crystal, symmetry, theory, result
Br6 Ho1 Mg1 Rb1, No. 163, r2SCAN+rVV10, nearest neighbours (Mg–Br) 2.68 Å; nearest neighbours (Ho–Br) 2.77 Å; nearest neighbours (Rb–Br) 3.37 Å
As1 Br1 F3 Rb1, No. 2, DFT (r2SCAN), mean Bader charge (Rb) 0.91 e; mean Bader charge (As) 1.94 e; mean Bader charge (Br) -0.68 e; mean Bader charge (F) -0.72 e
Cr1 Fe3, No. 71, DFT (r2SCAN), states at the Fermi level 0.73 per eV per atom
Pa7Tl, Fm-3m, DFT (r2SCAN), formation energy 0.01 eV/atom
H1 Sc1 Se2, No. 31, hybrid DFT (HSE06), calculated least direct gap 2.03 eV; calculated band gap with spin-orbit coupling 1.53 eV
YScTeSe, R3m, DFT (r2SCAN), states at Fermi level with spin-orbit coupling 0.13 per eV per atom
K1 Mn1 P1, No. 129, r2SCAN+rVV10, elastic constant (C11) 92.6 GPa; elastic constant (C12) 5.1 GPa; elastic constant (C13) 19.6 GPa; elastic constant (C33) 46.6 GPa; elastic constant (C44) 15.6 GPa; elastic constant (C66) 38.3 GPa
Dy3 Li4 S8 Sc1, No. 166, DFT (r2SCAN), hole mass (in the ab plane) 2.1 m_e; hole mass (along c) 0.46 m_e